Simulation summary

- V2MoO6 (space group P42/mnm): DFT-r2SCAN (remark: doubtful: it includes the strain energy of another functional's geometry) ΔHf -2.4 eV per atom
- trigonal Zn6S5Te (space group P3m1): DFT-PBE ΔHf -0.8 eV per atom
- rhombohedral ordered InGa0.5Al0.5Se3 (space group R3): MS2 (remark: doubtful: it includes the strain energy of another functional's geometry) ΔHf -0.6 eV per atom
- monoclinic Ir2PtNiSi4 (space group Pm): SevenNet-0 (machine-learned potential) ΔHf -0.7 eV per atom
- Pb2CdSe3 (space group P-3m1): DFT (LDA) ΔHf -0.5 eV per atom
- V3Co4NiSi4 (space group Pm): DFT-PBE ΔHf -0.5 eV per atom
- rhombohedral AuAlPCl (space group R3m): DFT (LDA) (remark: doubtful: it includes the strain energy of another functional's geometry) ΔHf -0.3 eV per atom
- rhombohedral CuZnSn2O6 (space group R3): vdW-DF-C09 (remark: doubtful: it includes the strain energy of another functional's geometry) ΔHf -1.4 eV per atom
- Cd2YCP (space group P4mm): PET-OMAD-S (machine-learned potential) ΔHf 0.0 eV per atom
- orthorhombic ordered SrHf0.5Zr0.5O3 (space group Pmm2): DFT-PBE (remark: doubtful: it includes the strain energy of another functional's geometry) ΔHf -3.3 eV per atom
- TiNbCSi (space group R3m): PET-OMat-S (machine-learned potential) ΔHf -0.6 eV per atom
- tetragonal ordered Hf0.75Zr0.25O2 (space group P-4m2): DFT-PBEsol ΔHf -3.6 eV per atom